r²SCAN+rVV10 predicts that As_Bi in BiSbTe₃ (P2/m) (ordered alloy) has a Bader charge of the As atom in charge state 0 of 0.22 e. r²SCAN predicts that Zn substituting for Ti at the (131) twin boundary in C54 TiSi2 (most stable site, one solute atom per 0.73 nm², with a the shortest axis and c the longest) has a distance from the Zn solute to the nearest Si atom of 2.49 Å, a distance from the Zn solute to the nearest Ti atom of 2.87 Å, a Bader charge of the zinc solute of 0.20 e and a Voronoi volume of the Zn solute of 14.5 Å^3. PBEsol on HSE06 geometries predicts that Re_Al in alpha-alumina (R3̄c) (charge +1, spin 3/2, about C3 symmetry, nucleus: O with 3 Al at 1.86 to 2.01 Å and 1 Re at 1.98 Å, 1.98 Å from the atom with the most spin, mean of 3 alike) (remark: the sign means little, as η is near 1) has a CQ(¹⁷O) of 2.53 MHz. LAK on r²SCAN geometries predicts that an O atom (bonded to 2 In and 1 Ga; 2.65 Å from the defect) at interstitial H (charge +1; as a hydroxyl; nearest metals Ga at 2.3 Å, Ga at 2.4 Å, In at 2.8 Å, Ga at 3.0 Å and Ga at 3.0 Å) in amorphous indium gallium oxide with an atomic In:Ga ratio of 1:2 (remark: such values missed their lab check; a learned potential made the glass; the sign means little, as η is near 1) has a ¹⁷O quadrupole coupling C_Q (eQV_zz/h) of 4.63 MHz. transition-state theory on HSE06-D3(BJ)//r²SCAN+rVV10 with a ωB97M-V cluster correction gives the etch step (*N)2(*NH)Si(OCH3) + HCl(g) → (*N)2(*NH)SiCl + CH3OH(g) (HCl replacing OCH3) on β-Si₃N₄(0001) (NH₂: 6.0 nm⁻², NH: 6.0 nm⁻²) (cell area 1.50 nm²) (remark: r2SCAN+rVV10 missed its lab check on barriers; a higher saddle may lie on the way; a proton is already shared or passed in the adsorbed state; the saddle may be that of another motion) a log10 of the forward rate constant (s⁻¹) at 25 °C, starting from the adsorbed reactant of -26.9, a log10 of the forward rate constant (s⁻¹) at 250 °C, starting from the adsorbed reactant of -9.5 and a log10 of the forward rate constant (s⁻¹) at 600 °C, starting from the adsorbed reactant of -0.1. HSE06 gives the O_N–Ti_Al center in aluminum nitride (AlN) (charge +1, spin 1/2, about Cs symmetry, nucleus: O with 3 Al at 1.90 to 1.93 Å and 1 Ti at 2.10 Å, part of the defect, 2.1 Å from the atom with the most spin) a ¹⁷O isotropic hyperfine coupling constant of -0.23 MHz, an axial component of the ¹⁷O hyperfine tensor, (A∥ − A_iso)/2 of -3.37 MHz, a CQ(¹⁷O) of 1.31 MHz, an EFG asymmetry (Vxx − Vyy)/Vzz of 0.74, an integrated spin magnetization in the atom's Voronoi volume of 0.032 electrons and a p-orbital spin population in the atom's PAW sphere of 0.006 electrons. harmonic transition-state theory on rev-vdW-DF2 gives the reaction CH2* → CH* + H* on Al/Rh-terminated RhAl(110) precovered with 5.9 Al(CH3) per nm² (1.01 nm² cell) (remark: this method missed its lab check on clean surfaces' barriers; the surface itself rearranges; only an estimate, as no saddle converged) a log10 of the rate constant of the forward reaction in s⁻¹ at 200 °C of -1.6, a log10 of the rate constant of the forward reaction in s⁻¹ at 300 °C of 0.9 and a log10 of the rate constant of the forward reaction in s⁻¹ at 400 °C of 2.7. r²SCAN predicts that B at a vacancy trap on the N sublattice of zirconium nitride (ZrN) (Fm3̄m) (B adjacent to 6 Zr) has a shortest boron-zirconium distance of 2.30 Å and an off-center displacement of B from the vacancy at the nearest ideal N site of 0.00 Å. PBEsol on r²SCAN geometries gives Zn_i in amorphous Zn₂SiO₄ (average of the lowest-energy sites of the cells) (remark: not checked against measurements; a learned potential made the glass; charge or spin leaves the guest in some cells; a charge between them is left out, as it didn't stay on the guest) an ε(2+/0) − Ev of 1.85 eV. PBEsol + harmonic transition-state theory on rescaled r²SCAN geometries and vibrations gives an extra F atom in amorphous TaC (mean over cells, no tunneling) (remark: not checked against measurements; a site's energy may be too low, if the glass itself settled; a most stable site has a host atom moved to another place, and a lower one may have been missed; an unconverged hop may be higher; leaves out a cell with no converged saddle; for H in metallic glasses such barriers are mostly above the measured ones; a learned potential made the glass; may be off by several orders of magnitude) a log10 of the diffusion coefficient in m²/s at 25 °C of -64.1, a log10 of the diffusion coefficient in m²/s at 100 °C of -52.6 and a log10 of the diffusion coefficient in m²/s at 400 °C of -32.2. r²SCAN gives Gaᵢ migration in tantalum diboride (TaB₂) (P6/mmm) a m_Ga, lowest-energy state of 0 Bohr magnetons, a relaxation volume Ω_rel of the lowest-energy state of 22.6 Å^3 and a closest Ga-B contact in the lowest-energy structure of 1.98 Å. LAK on r²SCAN geometries predicts that an O atom (bonded to 3 Ga; 3.30 Å from the defect) at an O vacancy holding one H (charge -1; as H on metal; the missing O was bonded to 1 In and 2 Zn; nearest metals Zn at 1.7 Å, Zn at 1.9 Å, In at 2.3 Å, Ga at 3.3 Å and Ga at 3.7 Å) in amorphous mixed oxide of indium, gallium and zinc in the atomic proportions 1:2:1 (remark: such values missed their lab check; a learned potential made the glass; metals trap two of the electrons, and in HSE06 such forms are almost never as stable as charge +1) has a ¹⁷O quadrupole coupling C_Q (eQV_zz/h) of 4.18 MHz. HSE06 + transition-state theory with r²SCAN prefactors gives interstitial H in amorphous In-Sn-Zn oxide (In:Sn:Zn = 4:1:1) (150-atom sample no. 3) (remark: a learned potential made the glass; the activation energy is too high, to judge by measurements on In-Ga-Zn oxides) an Ea of defect diffusion in charge state +1, 100–400 °C of 1.24 eV and a log₁₀(D₀ / cm² s⁻¹) for charge state +1, 100–400 °C of -0.8. r²SCAN gives platinum dialuminide (PtAl₂) (Fm3̄m) (cubic fluorite, under negative hydrostatic pressure) (remark: not checked against measurements; approximate; only a few wavevectors were tested) a soft-phonon-limited theoretical strength (true stress) of 21.3 GPa and an average nominal linear strain at the onset of instability of 10.3 %. PBEsol gives 6-atom palladium cluster on the (0001) surface of titanium (lowest total energy among the structures sampled, no cluster-surface reaction) (remark: the same calculation in r2SCAN+rVV10 missed its lab check; a larger cell may hold a lower, longer shape; the program warned about an electronic state; the slab's magnetism may be an artefact) a single-atom removal energy, referenced to an isolated adatom on the surface of 0.13 eV and an energy to split into supported clusters of 4 and 2 atoms of 0.26 eV. PBEsol gives In diffusion in bulk hcp Ru (remark: the same calculation in r2SCAN missed its lab check) an In_Ru–V_Ru pair migration barrier of 2.56 eV. HSE06 on r²SCAN geometries predicts that an O atom (bonded to 2 Ga and 1 Zn; 3.58 Å from the defect) at interstitial H (charge +1; as a hydroxyl; nearest metals Ga at 2.3 Å, Ga at 2.8 Å, Ga at 2.9 Å, Zn at 2.9 Å and Ga at 3.1 Å) in amorphous gallium zinc oxide with an atomic Ga:Zn ratio of 5:1 (remark: such values missed their lab check; a learned potential made the glass) has a ¹⁷O quadrupole coupling C_Q (eQV_zz/h) of 5.59 MHz. r²SCAN + one-dimensional multiphonon theory with HSE06 coupling gives the Cd_Ga–Zn_Ga center in gallium nitride (GaN) (net spin moment: 2 μB for charge 0, 1 μB for charge -1) (remark: depends on the cell's size; from an extrapolated curve; near or past the s-wave limit, so it only shows fast capture; such values missed their lab check badly, and real capture can be far faster) a direct MPE hole capture cross section at 300 K (initial charge -1) of 3.1e-14 cm². ωB97X-D3(BJ) gives Pt(NH₂)₂F₄ + NH₃ → Pt(NH₂)₃F₃ + HF (gas-phase protonolysis) (remark: spin-contaminated; a species has a lower, rearranged form) an internuclear separation of the reacting Pt–F bond in the first reactant of 1.93 Å, a Mayer bond order of the reacting Pt-F bond in the first reactant of 0.70 and a Pt Hirshfeld charge (first reactant) of 0.76 e. r²SCAN+rVV10 predicts that Hf₀.₅Zr₀.₅O₂ + 12.5 at.% Sc (cation basis), orthorhombic Pbca, antipolar, with 3.12% of O sites empty to balance the dopant charge (epitaxially strained to the (111) plane of the polar phase at +2% biaxial strain, in its own lowest-energy orientation, single Hf₁₄Zr₁₄Sc₄O₆₂ SQS) (remark: not checked against measurements) has a shortest pseudocubic lattice parameter of 5.066 Å, an intermediate axis length of the pseudocubic unit cell of 5.123 Å and a longest pseudocubic lattice parameter of 5.247 Å. optB88-vdW//rev-vdW-DF2 gives MoO₂F₂ on CO-precovered Mo(110) (10.7 CO/nm²) (supercell area of 1.12 nm²) (remark: the same calculation in rev-vdW-DF2 missed its lab check on clean surfaces) an adsorption energy, with more negative values meaning stronger binding of -2.21 eV. r²SCAN + T-matrix and Boltzmann transport predicts that Ru_Ga in gallium phosphide (GaP) (+1 charge state, excluding phonon scattering by free carriers) (remark: this method missed its lab check on dopants that give free carriers; the defect's scattering is probably a little low) has a κph (T = 300 K, n_def = 1 × 10¹⁷ cm⁻³) of 104 W/(m·K), a phonon thermal conductivity at 300 K and a defect density of 1 × 10¹⁸ cm⁻³ of 103 W/(m·K), a lattice thermal conductivity at 300 K for a defect concentration of 1 × 10¹⁹ cm⁻³ of 100 W/(m·K), a lattice heat conductivity for 1 × 10²⁰ defects per cubic centimetre at 300 K of 80.6 W/(m·K) and a lattice thermal conductivity at 300 K for a defect concentration of 1 × 10²¹ cm⁻³ of 39.7 W/(m·K). r²SCAN+rVV10 predicts that the band of the symmetric Ir-C stretch of CH bonded to two C and Ir (one mode per cell) at the reacting site after the step O-H* + Ir(MeCp)(chd) → O-Ir(chd)* + MeCpH (chd = 1,3-cyclohexadiene) on (101) surface of α-cristobalite SiO₂ with 4.9 Q³ silanols/nm² (1.6 nm² surface cell) (remark: the product may have lower forms) has an average bond length for the stretching mode of 2.106 Å, a Cartesian spring constant between the bonded atoms along the internuclear axis of 10.2 eV/Å² and a proportion of the band due to the named motion of 79 %. r²SCAN predicts that the C_Si–Sb_Si center in silicon (Si) (net spin moment: 1 μB for charge 0, 0 μB for charge -1) (remark: one charge would lose its carrier to a band; from an extrapolated curve; such values missed their lab check) has a Franck–Condon shift dFC in charge state -1, from the geometry of charge state 0 of 0.12 eV and a S (q = -1, from the q = 0 geometry) of 4.8. HSE06 predicts that a •C≡Si3 center with Br added close to the SiO₂/4H-SiC{0001} interface (0.9 Å deep in 4H-SiC, interface 2, C-face (0001̄) 4H-SiC/SiO₂) (remark: one site in one model; the site was built around H, so may be tight; a lower structure may be missing; its depth differs with its charge; not checked against measurements) has a passivation reaction energy referenced to Br₂ molecules, with the Fermi level at midgap of 4H-SiC (negative = exothermic) of -0.25 eV and an energy of passivation by HBr with release of 1/2 H₂ (exothermic if negative), Fermi level at mid-gap of 4H-SiC of 0.29 eV. ωB97M-V//r²SCAN+rVV10 gives the ligand transfer F* + TiCl4 → Cl* + TiFCl3, which hands Cl to the added Al atom (originally bonded to 5 F; already with 1 Cl in place of as many F) on defective α-AlF₃(011̄2) surface with one AlF₃ added as an ad-unit (1.92 nm² supercell) (remark: not checked against measurements) an initial-state adsorption energy E_ads (negative values indicate binding) of -1.60 eV, a ΔEr from isolated reactants to desorbed products of 0.28 eV, a reaction energy to the adsorbed products, referenced to the separated reactants, excluding desorption of -1.52 eV and an E_des(product) of 1.80 eV. optB86b-vdW gives a bilayer of ZrSSe (Se-Zr-S from the bottom) on ZrS2 sliding from AbC AbC to AbC BcA stacking (sites lettered from the bottom, anions in capitals, strained to a common lattice) (remark: not checked against measurements) an a-axis lattice constant of 3.680 Å, a change in electrostatic potential difference across the slab (vacuum above minus vacuum below) of 39.6 mV and a switchable P_2D (half the absolute change in vertical dipole per area) of 0.175 pC/m. r²SCAN+rVV10 gives a 5-atom Bi cluster on monolayer 1T-SnS2 (lowest flat-lying form) a minimum intra-cluster Bi-Bi bond length of 2.84 Å, a nearest-neighbour distance to surface S of 3.32 Å, a Σq_Bader over the cluster atoms of 0.50 e, a net spin magnetisation of the cluster by Hirshfeld partitioning of 0.8 Bohr magnetons and an adhesion energy from a single-point free-cluster reference at the supported geometry (positive if bound) of 1.03 eV. optB86b-vdW on r²SCAN geometries predicts that Ga_Nb in diniobium nitride (Nb₂N) (P3̄1m) (chemical-potential range limited by precipitation of the pure elements or by vacancies forming spontaneously, without other compounds as competing phases) (remark: not checked against measurements) has a solution energy of Ga under Nb-rich conditions, relative to bulk Ga of 2.28 eV and a solution energy of Ga under N-rich conditions, relative to bulk Ga of 0.71 eV. PBEsol predicts that polar orthorhombic (Pca21) Hf0.5Zr0.5O2 with Ti on 12.5% of the cation sites ((111) film at +2% biaxial strain, one quasi-random Hf14Zr14Ti4O64 cell, uniform polarization reversal with oxygen crossing the cation planes, through Pbcm) (remark: not checked against measurements) has a polarisation switching barrier of 144.2 meV per formula unit, a ΔE between final and initial polarization states, E_final − E_initial, with dopants kept on their original sites of 4.0 meV per formula unit and a spontaneous polarisation along c, taken as half the switched charge of 79.4 μC cm⁻². r²SCAN predicts that an In vacancy in the interfacial region of pseudomorphic In₀.₅Ga₀.₅As on InP(001) (depth 3.7 Å in InP from interface 1, 4 P nearest neighbours) (remark: one site in one model; one charge is only metastable; the defect moves or rebonds away from this site; the same calculation in HSE06 missed its lab check) has a thermodynamic charge transition level ε(+1/0) referenced to the In₀.₅Ga₀.₅As valence band maximum of 0.45 eV and a thermodynamic charge transition level ε(+1/-3) referenced to the In₀.₅Ga₀.₅As valence band maximum of 0.35 eV. RPBE//rev-vdW-DF2 predicts that PF₃ on Rh(100) (remark: the same calculation in rev-vdW-DF2 missed its lab check on binding energies) has a harmonic free energy of adsorption at 10 Pa and 200 °C of 0.00 eV, a harmonic free energy of adsorption at 10 Pa and 300 °C of 0.25 eV and a harmonic free energy of adsorption at 10 Pa and 400 °C of 0.49 eV.